Calculated properties

formula, symmetry, theory, result
Rb2YScTe4, "P2/m, no. 10", r2SCAN+rVV10, me* along b 0.50 m0; effective electron mass at 7° to the a direction 0.72 m0; conduction-band effective mass at 7° from the normal to the (001) plane 1.1 m0
K3EuSi3O8(OH)2, Pnma, DFT-r2SCAN, electron m* (∥ a) 6.6 m0; electron effective mass along [001] 15 m0